Computed values

gaseous ReO3(OMe), name: methoxotrioxorhenium
functional: ωB97M-V//ωB97X-D3(BJ)
ΔE_relax (cation, neutral geometry → cation geometry): -0.51 eV
ΔE for anion relaxation from the neutral equilibrium structure: -0.64 eV

gaseous SiCpMe2, name: (cyclopentadienyl)dimethylsilicon
functional: ωB97M-V//ωB97X-D3(BJ)
ΔE_relax (cation, neutral geometry → cation geometry): -1.67 eV
ΔE for anion relaxation from the neutral equilibrium structure: -0.66 eV

gaseous SbCl2(NCO), name: dichloro(isocyanato)antimony
functional: ωB97M-V//ωB97X-D3(BJ)
ΔE_relax (cation, neutral geometry → cation geometry): -0.66 eV
ΔE for anion relaxation from the neutral equilibrium structure: -1.54 eV

gaseous IrH(CO)3, name: tricarbonylhydridoiridium
functional: ωB97M-V//ωB97X-D3(BJ)
ΔE_relax (cation, neutral geometry → cation geometry): -0.21 eV
ΔE for anion relaxation from the neutral equilibrium structure: -0.13 eV

gaseous TaF5(NH3), name: amminepentafluorotantalum
functional: ωB97M-V//ωB97X-D3(BJ)
negative of the cation's reorganisation energy from the neutral geometry (cation fragments into a loose complex): -2.62 eV

gaseous InMe(NH2)2, name: diamido(methyl)indium
functional: ωB97M-V//ωB97X-D3(BJ)
remark: a structure keeps a stray imaginary mode
ΔE_relax (cation, neutral geometry → cation geometry): -0.58 eV

gaseous Mo(CO)5(N2), name: pentacarbonyl(dinitrogen)molybdenum
functional: ωB97M-V//ωB97X-D3(BJ)
ΔE_relax (cation, neutral geometry → cation geometry): -0.31 eV
negative of the anion's reorganization energy from the neutral geometry (anion fragments into a loose complex): -0.73 eV

gaseous HfCp(NH2)2, name: diamido(cyclopentadienyl)hafnium
functional: ωB97M-V//ωB97X-D3(BJ)
ΔE_relax (cation, neutral geometry → cation geometry): -0.32 eV

gaseous BiH2, name: bismuth dihydride
functional: ωB97M-V//ωB97X-D3(BJ)
ΔE_relax (cation, neutral geometry → cation geometry): 0.00 eV
ΔE for anion relaxation from the neutral equilibrium structure: -0.01 eV

gaseous RhCp(cod), name: (1,5-cyclooctadiene)(cyclopentadienyl)rhodium
functional: ωB97M-V//ωB97X-D3(BJ)
ΔE_relax (cation, neutral geometry → cation geometry): -0.56 eV

gaseous Se(SiMe3)F, name: fluoro(trimethylsilyl)selenium
functional: ωB97M-V//ωB97X-D3(BJ)
ΔE_relax (cation, neutral geometry → cation geometry): -0.33 eV
E(anion, rearranged minimum) − E(anion, neutral geometry): -1.91 eV

gaseous Li(OH), name: hydroxolithium
functional: ωB97M-V//ωB97X-D3(BJ)
ΔE_relax (cation, neutral geometry → cation geometry): -0.38 eV